DFT results

| compound | space group | system | method | remark | result |
|---|---|---|---|---|---|
| rhombohedral CaMnO2 | #166 | - | r²SCAN+U | without LO-TO splitting | top zone-centre optical mode 492 cm^-1 |
| monoclinic Ca2Ga2GeO7 | #4 | - | HSE06 | - | ε∞ 3.01; refractive index n 1.74; birefringence magnitude 0.009; sub-gap reflectivity R 0.072; αel 15.5 Å³ per formula unit |
| tetragonal SrAgTeF | #129 | positive charge carriers (holes) | HSE06 with spin–orbit coupling | - | S at carrier concentration 1e+18 cm⁻³ and T = 300 K 483 μV/K; S at carrier concentration 1e+19 cm⁻³ and T = 300 K 286 μV/K; S at carrier concentration 1e+20 cm⁻³ and T = 300 K 102 μV/K; S at carrier concentration 1e+21 cm⁻³ and T = 300 K 44 μV/K |
| cubic AgSc5Se8 | #216 | - | r²SCAN+rVV10 | - | single-axis rms displacement u_rms (Ag, 0 K) 0.047 angstrom; single-axis rms displacement u_rms (Sc, 0 K) 0.050 angstrom; single-axis rms displacement u_rms (Se, 0 K) 0.044 angstrom |